HfTi<sub>3</sub> (P6<sub>3</sub>/mmc, No. 194); LDA; density of electronic states g(E) within roughly 0.2 eV on either side of the Fermi level: 1.215 states/eV per atom
gamma-TiAl (P4/mmm, No. 123); r²SCAN; density of electronic states g(E) within roughly 0.2 eV on either side of the Fermi level: 0.806 states/eV per atom; average Fermi velocity: 4.046 10⁵ m/s
Zr2CS MAX phase (P63/mmc), (11-20) surface, 5.1 Å film; r²SCAN; density of electronic states g(E) within roughly 0.2 eV on either side of the Fermi level: 0.392 states/eV per atom
NiAl<sub>2</sub>(001) (Immm, No. 71), 8.0 Å thick film; PW91; density of electronic states g(E) within roughly 0.2 eV on either side of the Fermi level: 0.569 states/eV per atom
Si<sub>2</sub>CGe(11-20) (R3m, No. 160), 5.2 Å thick film; revPBE; density of electronic states g(E) within roughly 0.2 eV on either side of the Fermi level: 0.318 states/eV per atom
RuIr (R-3m), (11-20) surface, 4.0 Å film; GGA-PBEsol; density of electronic states g(E) within roughly 0.2 eV on either side of the Fermi level: 1.135 states/eV per atom
FeCo<sub>3</sub>(110) (P4/mmm, No. 123), 7.1 Å thick film; GGA-PBE; density of electronic states g(E) within roughly 0.2 eV on either side of the Fermi level: 1.231 states/eV per atom; spin polarization around the Fermi energy: -72.00 %; highest spin moment of any atom: 2.984 Bohr magnetons
MoGe<sub>2</sub>, (001)-oriented slab, thickness ≈ 8 Å, Al substituted for the outermost Ge; LDA+SOC; density of electronic states g(E) within roughly 0.2 eV on either side of the Fermi level: 0.853 states/eV per atom
CoCu(11-20) (P-6m2, No. 187), 6.1 Å thick film; LDA; density of electronic states g(E) within roughly 0.2 eV on either side of the Fermi level: 1.171 states/eV per atom; spin polarization around the Fermi energy: -68.33 %; highest spin moment of any atom: 1.735 Bohr magnetons
NbTa<sub>2</sub>O<sub>6</sub>(10-10) (P-3m1, No. 164), 9.4 Å thick film; GGA-PBE; density of electronic states g(E) within roughly 0.2 eV on either side of the Fermi level: 0.388 states/eV per atom
AgCuAl2, (110) film, about 8 Å thick, with Ni for the outermost Ag; GGA-PBEsol (remark: doubtful); density of electronic states g(E) within roughly 0.2 eV on either side of the Fermi level: 0.374 states/eV per atom
GeSi<sub>3</sub>C<sub>3</sub>Sn (P3m1, No. 156); GGA-PBE; density of electronic states g(E) within roughly 0.2 eV on either side of the Fermi level: 0.133 states/eV per atom
NiAs-type IrSn(11-20), 8.1 Å thick film; GGA-PBE (remark: doubtful); density of electronic states g(E) within roughly 0.2 eV on either side of the Fermi level: 0.653 states/eV per atom
Sr<sub>2</sub>FeO<sub>4</sub>, (001)-oriented slab, thickness t ≈ 12 Å (ordered-cell indices), Pb substitution at the outermost Sr sites; GGA-PBEsol (remark: doubtful); density of electronic states g(E) within roughly 0.2 eV on either side of the Fermi level: 0.239 states/eV per atom; spin polarization around the Fermi energy: -51.35 %
face-centered cubic Hf(110), 9.4 Å thick film; optB86b-vdW; density of electronic states g(E) within roughly 0.2 eV on either side of the Fermi level: 1.313 states/eV per atom
TiNbSi2 (Immm), (100) surface, 7.2 Å film; GGA-PBE; density of electronic states g(E) within roughly 0.2 eV on either side of the Fermi level: 0.694 states/eV per atom